Simulation summary

rev-vdW-DF2 on r2SCAN+rVV10 geometries gives the reaction Si-O + H2 → Si-H + H-O of one molecule with one Si-O bond in amorphous SiO2 (lowest found in a search over such bonds) (remark: the same calculation in r2SCAN+rVV10 missed its lab check on reaction energies; a learned potential made the glass) a reaction energy ΔE referenced to the isolated molecule and the bare glass, negative if favorable of 0.31 eV.
PBEsol on HSE06 geometries gives substitutional oxygen on the carbon site paired with a vacancy on the carbon sublattice in 4H-SiC (4H polytype, charge +1, spin 1/2, on the hexagonal site of C and the quasi-cubic site of C, about Cs symmetry, nucleus: C with 4 Si at 1.86 to 1.90 Å, 1.89 Å from the atom with the most spin, mean of 2 alike) an isotropic HFCC for ¹³C of 5.72 MHz, an axial component b of the carbon-13 hyperfine tensor (A∥ = a + 2b) of 1.86 MHz and a local spin population from Voronoi analysis of 0.018 electrons.
r2SCAN+rVV10//rev-vdW-DF2 gives the CHC(ads) layer on hex-MoSi2(10-11) (Si-term.) (1.07 nm² surface supercell) (remark: not checked against measurements) an E_form per adsorbate (mean, 0.9 nm⁻², reference states CH4(g), H2(g)) of 2.52 eV, an E_form per adsorbate (mean, 1.9 nm⁻², reference states CH4(g), H2(g)) of 2.65 eV, an E_form per adsorbate (mean, 2.8 nm⁻², reference states CH4(g), H2(g)) of 2.82 eV, an E_form per adsorbate (mean, 4.7 nm⁻², reference states CH4(g), H2(g)) of 3.03 eV and an E_form per adsorbate (mean, 6.6 nm⁻², reference states CH4(g), H2(g)) of 3.25 eV.
scalar-relativistic Hartree-Fock predicts that an isolated neutral Kr–Nb atom pair (pair energy minus the sum of the isolated-atom energies, lowest state found) (remark: not checked against measurements) has an interaction energy ΔE_int at 0.7 Å of 726.9 eV, an interaction energy ΔE_int at 0.8 Å of 460.5 eV, an interaction energy ΔE_int at 0.9 Å of 302.0 eV, an interaction energy ΔE_int at 1 Å of 201.5 eV, an interaction energy ΔE_int at 1.1 Å of 137.0 eV and an interaction energy ΔE_int at 1.2 Å of 93.63 eV.
r2SCAN predicts that an O atom (bonded to 2 In and 1 Ga; 2.03 Å from the defect) at interstitial H (charge +1; as a hydroxyl; nearest metals In at 2.6 Å, In at 2.7 Å, In at 2.8 Å, Ga at 2.9 Å and In at 3.5 Å) in amorphous In-Ga oxide (In:Ga = 3:1) (remark: such values missed their lab check; a learned potential made the glass) has a ¹⁷O quadrupolar coupling constant C_Q of 3.46 MHz and a quadrupolar asymmetry parameter η_Q of 0.42.
harmonic transition-state theory on rev-vdW-DF2 predicts that the splitting of SiICH2CHCH2* into CH2CHCH2* and SiI* on the NiSi2(111) surface with silicon as the outermost layer (remark: this method missed its lab check on barriers; no saddle, as the path falls straight to the products) has a log10 of the forward rate constant in s⁻¹ at 200 °C of 6.9, a log10 of the forward rate constant in s⁻¹ at 300 °C of 8.2, a log10 of the forward rate constant in s⁻¹ at 400 °C of 9.1 and a log10 of the reverse reaction rate per site in s⁻¹ at unit coverages and 300 °C of 10.8.
rev-vdW-DF2//r2SCAN+rVV10 gives SiCl4 adsorbed on fluorinated wurtzite ZnO(0001), with 5.6 bridging F per nm² (coverage 0.92 per nm², reacted: split into SiCl3 (on F) and Cl (on Zn), 1 Si-Cl bond opened) (remark: not checked against measurements; the slab has an unscreened polarization field; other products may be lower) a reactive adsorption energy relative to the gas-phase molecule (negative = exothermic) of -1.84 eV.
r2SCAN+rVV10 gives the 6-cation-layer free-standing (100) slab of C2/m θ-Al2O3 (3 HF adsorbed per side per 33 Å², (2×1) surface unit cell, indices of the 11.8 × 2.9 × 5.6 Å bulk cell) (remark: not checked against measurements) a mean F–cation distance for F atoms bonded to 1 cation at the surface of 1.79 Å, a ⟨q_Bader⟩ for surface F coordinated by 1 cation of -0.84 e, a mean bond distance from surface F to its 3 nearest-neighbor cations of 2.08 Å, an average q_Bader of surface F bound to 3 cations of -0.90 e, an avg. Bader charge of surface FH (no cation bonds) of -0.02 e and a mean bond distance from surface O to its 3 nearest-neighbor cations of 1.82 Å.